Calculated properties

With PBEsol, we obtain for LaIrCoO6 (space group P312) (remark: without LO-TO splitting) a top optical phonon of 689 cm-1. With PBEsol, we obtain for Ca3Sn (space group P6_3/mmc, no. 194) (remark: without LO-TO splitting) a top optical phonon of 220 cm-1. Calculations on YPtNi (space group P-62m, no. 189) with PBEsol (remark: without LO-TO splitting) yield a top optical phonon of 276 cm-1. Calculations on PdAgZnIn (space group F-43m, no. 216) with PET-OMat-S (machine-learned potential) (remark: without LO-TO splitting) yield a top optical phonon of 145 cm-1.